Computed values

LiCrS2 in C2/m, +0.5% strain applied along the [001] axis; DFT (PBEsol); maximum distance from Li to its first-shell neighbors: 2.573 Å; strain averaged over the two transverse directions: -0.082 %
Li4CaCdSn2 in R-3m, in the Li4CaCdGe2 lattice; revPBE; computed VBM–CBM gap: 0.00 eV
In2AlN3 in P3m1, +2% (0001) biaxial strain; mBJ; electron effective mass m*: 0.17 m_e
beta-quartz silica, +1% (0001) biaxial strain; DFT (PBE); strain energy E_s: 1.218 meV atom⁻¹; average in-plane normal stress (+ tensile, − compressive): 1.465 GPa